First-principles data

HSE06//r²SCAN+rVV10 run on anatase TiO₂(101) fluorinated to 5.2 terminal and 5.2 bridging F per nm², following replacement of 3.4 O per nm² with 2 F apiece, 1.16 nm² cell (remark: a rebuilt layer, which a real surface needn't reach) finished: modification-induced vacuum level shift, measured against the potential deep inside the slab = 0.09 eV
transition-state theory on HSE06-D3(BJ)//r²SCAN+rVV10 run on otherwise H-covered 4H-SiC(112̄0), reaction H(g) + F* → HF(g) (abstraction by a radical) at a surface Si atom, a neighbouring C bears H, 1.07 nm² cell (remark: r2SCAN+rVV10 missed its lab check on barriers; a barrierless path may exist; a lower path may exist) finished: lg(r/s⁻¹) per free surface site, gas → TS, 1 Torr, 1100 °C = 0.0, lg(r/s⁻¹) per free surface site, gas → TS, 1 Torr, 1350 °C = 1.0, lg(r/s⁻¹) per free surface site, gas → TS, 1 Torr, 1600 °C = 1.7
PBEsol on r²SCAN geometries run on extra W atom in hydrogenated amorphous silicon carbide (SiC:H) with 42% H, mean over cells' lowest sites (remark: not checked against measurements; the glass is a bond-switching model; an electronic state is unsure; inside a band) finished: (2+/+) defect level above the top of the valence band = -0.19 eV
B3LYP-D4/C-PCM run on the third transition state in the aqueous cleavage of the Si-Ge bond of SiF3-Ge(SiH3)3 (a cluster model of SiGe) by water, 3 further explicit waters, in pure water, associative path; at this point: H transfer finished: Si–Ge_LG distance (LG: leaving group) = 4.891 Å, abs(ν_imag) = 765 1/cm
harmonic transition-state theory on r²SCAN+rVV10//rev-vdW-DF2 run on reaction Rh(EtCp)(cod)* + O* → Rh(cyclo[CH2CH2CHCHCH2CHCHCH])(EtCp)* + OH* on Rh(211) precovered with 7.9 O per nm², 1.78 nm² cell, cod: 1,5-cyclooctadiene (remark: the same calculation in rev-vdW-DF2 missed its lab check on clean surfaces' barriers; the layer rearranges into a higher form than its reference, and a lower one may exist; the slab's lower magnetic state isn't used; may be too fast, as any rise to the separated fragments isn't counted) finished: log₁₀(k1/s⁻¹), forward step, per site with θ = 1 for each adsorbed reactant, T = 200 °C = 2.1, log₁₀(k1/s⁻¹), forward step, per site with θ = 1 for each adsorbed reactant, T = 300 °C = 3.9, log₁₀(k1/s⁻¹), forward step, per site with θ = 1 for each adsorbed reactant, T = 400 °C = 5.1
LAK on r²SCAN geometries run on amorphous indium-gallium oxide (1:1 In:Ga), O atom (bonded to 2 In and 1 Ga; 3.88 Å from the defect) at an O vacancy holding two H (charge +2; as one H on metal and a hydroxyl; the missing O was bonded to 2 In and 2 Ga; nearest metals Ga at 2.0 Å, In at 2.3 Å, Ga at 2.3 Å, In at 3.0 Å and In at 3.3 Å) (remark: such values missed their lab check; a learned potential made the glass) finished: ¹⁷O quadrupolar coupling constant C_Q = 4.38 MHz
rev-vdW-DF2//r²SCAN+rVV10 run on initially bare monoclinic ZrO2(-111), after adsorbing 10.5 HBr per nm², 1.33 nm² cell (remark: a rebuilt layer, which a real surface needn't reach) finished: modification-induced vacuum level shift, measured against the potential deep inside the slab = 0.52 eV
harmonic transition-state theory on r²SCAN+rVV10//rev-vdW-DF2 run on cyclo[CH₂CH₂CH₂CH₂CH]* ⟶ cyclo[CH₂CH₂CH₂CHCH]* + H* on Ni₂Al₃(101̄1) with Al termination (remark: the same calculation in rev-vdW-DF2 missed its lab check on barriers) finished: log10 kf(200 °C) in s⁻¹ = 1.8, log10 kf(300 °C) in s⁻¹ = 3.8, log10 kf(400 °C) in s⁻¹ = 5.2, 300 °C reverse rate constant per site at unit coverages, log10(k/s⁻¹) = 1.0
PBEsol ΔSCF on HSE06 geometries run on amorphous In₂O₃ capped with amorphous HfO₂, O atom (bonded to 1 S at 1.51 Å and 2 Hf at 2.27 to 2.35 Å; bonded to the added S; 1.5 Å into the amorphous HfO2 from the interface) at an O vacancy with added S (charge +6; 2.2 Å into the amorphous HfO2 from the interface) in a stack (remark: atoms' shifts narrowly missed their lab check; one small model of the interface; includes a wider rearrangement of the stack; includes this model's interface dipole) finished: O 1s core-electron binding energy shift (ΔCEBE), zeroed at the interior average of the amorphous In₂O₃ film without the defect = 3.21 eV, oxygen 1s chemical shift excluding final-state screening, referred to the average photoemission line inside the amorphous In₂O₃ film without the defect = 2.29 eV, core-hole screening part of the oxygen 1s XPS peak shift from the mean position inside the defect-free amorphous In₂O₃ layer = 0.92 eV
r²SCAN+rVV10 run on Li/Ti co-doped rocksalt AlN with 2.08% Li and 4.17% Ti on the cation sites, stress-free, one quasi-random Al45Ti2LiN48 cell finished: effective coordination of Al atoms = 5.9, average first-shell bond length of Al = 2.019 Å, effective coordination of Li atoms = 6.0, average first-shell bond length of Li = 2.114 Å, effective coordination of Ti atoms = 6.0, average first-shell bond length of Ti = 2.038 Å
r²SCAN on HSE06 geometries run on sinoite (disilicon dinitride oxide), phosphorus replacing silicon adjacent to boron replacing silicon, charge -1, spin 1/2, about C1 symmetry, nucleus: Si with 1 O at 1.63 Å and 3 N at 1.71 to 1.73 Å, 4.65 Å from the atom with the most spin (remark: this charge is never the stable one) finished: N↑ − N↓ in the atom's Voronoi cell = 0.009 electrons
ωB97M-V/SMD//B3LYP-D4 run on the aqueous cleavage of the Si-Si bond of SiH(OH)-SiH2 in the ring SiH(OH)(SiH2)5 (a cluster model of amorphous silicon) by HF2⁻, 3 further explicit waters, etchant at 1 mol/L, associative path (remark: this method missed its lab check) finished: gas-phase electronic term ΔE‡_gas of the Gibbs energy of activation at 25 °C = -104.3 kJ mol⁻¹, solvation part of ΔG_act (continuum model, T = 25 °C) = 95.0 kJ mol⁻¹, ZPE correction to the activation free energy at 25 °C = 7.3 kJ mol⁻¹, ΔH‡_thermal (25 °C, excl. ZPE) = 0.3 kJ mol⁻¹, -TΔS term in the Gibbs free energy barrier at 25 °C = 53.2 kJ mol⁻¹
LAK ΔSCF on r²SCAN geometries run on amorphous phase of In-Ga-Zn-O with 3:1:1 cation stoichiometry, O atom (of a hydroxyl; neighbours In at 2.27 Å (which has 5 O), In at 2.28 Å (5 O), In at 2.29 Å (6 O); H at 0.967 Å; 0.97 Å from the defect) at interstitial H (charge +1; as a hydroxyl; nearest metals In at 2.5 Å, Ga at 2.6 Å, In at 2.7 Å, In at 2.7 Å and In at 2.7 Å) (remark: a learned potential made the glass; without the cell's charged background, about 0.2 eV higher per unit of positive charge) finished: oxygen 1s core-level binding energy minus its mean value in the film without defects = 1.98 eV
r2SCAN run on HfB2 (P6/mmm), interstitial N, under 1 bar each of NH3 and H2, if no compound forms (remark: not checked against measurements) finished: log₁₀ solubility of N (N/host atomic ratio) at 100 °C = -57.6, log₁₀ solubility of N (N/host atomic ratio) at 400 °C = -31.3, log₁₀ solubility of N (N/host atomic ratio) at 800 °C = -18.9
HSE06 run on wurtzite aluminum nitride (P6₃mc), sulfur replacing nitrogen adjacent to oxygen replacing nitrogen, in its lowest form at each charge (remark: the pair may not be bound; not checked against measurements) finished: change in defect formation energy at -1.5% volumetric strain under hydrostatic deformation, charge state +2, Fermi level at the VBM = 229 meV, change in defect formation energy at +1.5% volumetric strain under hydrostatic deformation, charge state +2, Fermi level at the VBM = -224 meV, change in defect formation energy at -2% biaxial strain in the (001) plane for charge state +2, with the Fermi level at the VBM = 168 meV, change in defect formation energy at +2% biaxial strain in the (001) plane for charge state +2, with the Fermi level at the VBM = -168 meV, strain-induced shift in formation energy for the lowest-energy defect orientation, uniaxial stress along [100], -1% strain, q = +2, EF = E_VBM = 19 meV, strain-induced shift in formation energy for the lowest-energy defect orientation, uniaxial stress along [100], +1% strain, q = +2, EF = E_VBM = -26 meV
r²SCAN+rVV10 on rescaled rev-vdW-DF2 geometries run on Ni in place of one Si atom 0.7 Å below the Si/Ti-terminated TiSi(210) surface, axes b < c < a (remark: the same calculation in rev-vdW-DF2 missed its lab check on pure metals) finished: energy change on replacing one Si with Ni (solid Si and ferromagnetic solid Ni reservoirs) = 1.18 eV, segregation energy ΔE_seg referenced to a like site 5.0 Å beneath the surface (negative values favour this site) = 0.24 eV
r2SCAN run on amorphous In-Ga-Zn oxide (In:Ga:Zn = 3:2:1), O atom (bonded to 2 Ga and 1 Zn; 3.57 Å from the defect) at an O vacancy (charge 0; the missing O was bonded to 1 In, 2 Ga and 1 Zn; nearest metals Ga at 1.8 Å, In at 1.8 Å, Zn at 2.5 Å, Ga at 2.5 Å and Ga at 3.5 Å) (remark: such values missed their lab check; a learned potential made the glass) finished: ¹⁷O quadrupolar coupling constant C_Q = 3.75 MHz, ηQ = 0.43
RPBE//r²SCAN+rVV10 run on Ge(110), with one H on each top Ge atom, etch step (*Ge)(*GeH)2Ge(OH) + HF(g) → (*Ge)(*GeH)GeF(OH) + *GeH2 (HF breaking the Ge-Ge chain bond), 1.36 nm² cell (remark: not checked against measurements) finished: energy of adsorption before reaction (negative = favourable) = -0.31 eV, ΔE (separated reactants → product) = 1.01 eV
r2SCAN run on F on O's site in amorphous In-Ga-Zn oxide (In:Ga:Zn = 1:3:6) (remark: a learned potential made the glass; not checked against measurements) finished: site-to-site standard deviation of the oxygen vacancy filling energy (from ½F₂, charge 0 → +1, EF at the conduction band minimum) = 0.36 eV, site-to-site standard deviation of the oxygen vacancy filling energy (from ½F₂, charge +2 → +1, EF at the conduction band minimum) = 0.27 eV
TASK run on V_O + 2H defect close to the orthorhombic Hf₀.₅Zr₀.₅O₂(100)/amorphous SiO₂ interface, 5.9 Å into the orthorhombic Hf0.5Zr0.5O2 from interface 1 (remark: one site in one model; the passivant doesn't stay bonded at the defect; the same calculation in HSE06 missed its lab check) finished: defect charge transition energy (+4/+2) above the valence band edge of orthorhombic Hf₀.₅Zr₀.₅O₂ = 1.87 eV
r²SCAN ΔSCF on r²SCAN+rVV10 geometries run on ZnO(101̄0) (wurtzite), fluorinated, 11.9 F per square nanometre, O atom (bonded to Mo, and to Zn of the surface; one of 2 alike) of intact adsorbed MoO2Cl2, coverage 0.75 per nm² (remark: its lab check passed, but had no case like this; the surface is metastable, as it has a lower form; partly dissociated, with a bond stretched by over 18%; at best metastable, as a reacted form is lower; a bond of the surface opens) finished: O 1s BE (vs. E_vac of the adsorbate-free surface, one-point calibration to experiment) = 537.56 eV, binding energy offset of the oxygen 1s photoemission peak from the substrate's own peak = 0.38 eV, initial-state component of the O 1s binding energy shift with respect to the substrate line = 0.51 eV, ΔBE_final(O 1s) vs. substrate peak = -0.13 eV
r2SCAN run on zinc-blende indium(III) phosphide (F4̄3m), phosphorus-on-indium antisite defect adjacent to oxygen replacing phosphorus, charge +3, C3v symmetry, local vibrational mode: the 5th highest of 5 found about its light atoms, 2-fold degenerate, in a phonon gap finished: maximum single-atom fractional contribution to the kinetic energy of the mode among the 3 phosphorus atoms 2.28 Å from the defect's phosphorus atom = 0.21, E_kin(atom)/E_kin(mode) for P at 2.28 Å from the defect P (rank 2 of 3 such atoms, largest share first) = 0.21, proportion of the mode's vibrational kinetic energy localized on one P neighbor 2.28 Å from the P of the defect (3rd highest of 3 such neighbors) = 0.20, mode kinetic energy fraction on the defect O = 0.19, mode kinetic energy fraction on the defect P = 0.07
LAK on r²SCAN geometries run on amorphous In-Ga-Zn oxide (In:Ga:Zn = 2:1:1), In atom (with a share of the trapped electrons; neighbours O at 2.14, 2.17, 2.21 and 2.39 Å; H at 2.30 Å; nearest metal Zn at 2.88 Å; 1.89 Å from the defect) at an O vacancy with one H 2.6 Å away (charge -1; as H on metal; the missing O was bonded to 2 In and 2 Zn; the metals nearest to the vacant site are Zn at 1.6 Å, In at 1.9 Å, In at 2.1 Å, Zn at 2.5 Å and Zn at 3.5 Å) (remark: such values missed their lab check, which had only other elements; a learned potential made the glass; metals trap two of the electrons, and in HSE06 such forms are almost never as stable as charge +1) finished: C_Q(¹¹⁵In) = 234 MHz, ηQ = 0.44
HSE06 on r²SCAN geometries run on amorphous gallium-zinc oxide (1:5 Ga:Zn), Ga atom (bonded to 4 O; 2.87 Å from the defect) at an O vacancy (charge +2; the missing O was bonded to 2 Ga and 1 Zn; nearest metals Zn at 2.3 Å, Ga at 2.9 Å, Ga at 2.9 Å, Zn at 3.0 Å and Zn at 3.2 Å) (remark: such values missed their lab check; a learned potential made the glass; includes a lasting rearrangement of the glass) finished: gallium-71 quadrupolar coupling C_Q = 16.0 MHz
r2SCAN run on polar o-ZrO₂ co-doped on the cation sublattice with Ca (6.25%) and Nb (12.5%), stress-free, one quasi-random Zr26Nb4Ca2O64 cell (remark: not checked against measurements) finished: unit-cell parameter a = 5.287 Å, b = 5.064 Å, c = 5.109 Å
optB86b-vdW on r²SCAN geometries run on PtAl₂ (platinum dialuminide) (Fm3̄m), cobalt diffusion by exchange with a vacancy, on Al's site, paired with a vacancy of Al finished: magnetic moment of the cobalt atom in the minimum-energy configuration = 0 μB
PBEsol on HSE06 geometries run on A-lanthanum(III) oxide, oxygen vacancy adjacent to hafnium replacing lanthanum, charge -3, spin 1, on the O site with 4 La at a mean 2.39 Å, about Cs symmetry, nucleus: La with 6 O at 2.38 to 3.01 Å, with the most spin (remark: hardly checked against measurements for such a metal; the ground state is unsure; the orbital term is left out, and may be large; the isotropic part lacks core polarization) finished: ¹³⁹La isotropic hyperfine coupling constant = 38.8 MHz, anisotropic ¹³⁹La hyperfine coupling constant b (A∥ = a + 2b) = -5.23 MHz
HSE06 on r²SCAN+rVV10 geometries run on Mg/Nb co-doped tetragonal HfO₂ (P42/nmc) with 6.25% Mg and 12.5% Nb on the cation sites, stress-free, one quasi-random Hf26Nb4Mg2O64 cell (remark: not checked against measurements; the tetragonal cell is distorted, and is tetragonal only on average) finished: theoretical band gap (counting any defect levels) = 4.44 eV
rev-vdW-DF2 + harmonic transition-state theory run on B out-diffusion at the W(100) surface, 1.2 B atoms/nm², from its most stable site up to 2.15 Å deep to that on the surface (remark: not checked against measurements; a host atom moved far off its site; the saddle leads to a state with a displaced host atom) finished: decadic logarithm of the 200 °C rate coefficient in s⁻¹ = 5.7, decadic logarithm of the 300 °C rate coefficient in s⁻¹ = 7.0, decadic logarithm of the 400 °C rate coefficient in s⁻¹ = 8.0
HSE06 (relaxed in HSE06) + transition-state theory with r²SCAN prefactors run on Cl_O in amorphous In-Ga oxide (In:Ga = 1:5), mean over sites (remark: a learned potential made the glass; not checked against measurements; a lower hop is often missed; one hop doesn't show how mobile it is) finished: log10 of the lowest-barrier hop rate per second, charge +1, Cl moving to another site, at 100 °C = -14.9, log10 of the lowest-barrier hop rate per second, charge +1, Cl moving to another site, at 250 °C = -6.9, log10 of the lowest-barrier hop rate per second, charge +1, Cl moving to another site, at 400 °C = -2.4
LAK on r²SCAN geometries run on F-43m BP with [Si_B] = 2.7×10²¹ cm⁻³ (6.25% of B sites), periodic array of neutral dopants, at the undoped r2SCAN lattice, no spin-orbit coupling (remark: not checked against measurements) finished: Fermi level relative to the conduction band minimum in the rigid-band model of the undoped host with the same number of electrons = 0.460 eV, N(EF) of the undoped host with rigid bands filled to the same electron concentration = 9.4e+21 per eV per cm³
harmonic transition-state theory on RPBE//rev-vdW-DF2 run on elementary step SiH₃SiH₂(ad) → SiH₃(ad) + SiH₂(ad) on HfSi(210) terminated by Si atoms (axis order b < c < a) finished: 300 °C reverse rate constant per site at unit coverages, log10(k/s⁻¹) = 8.2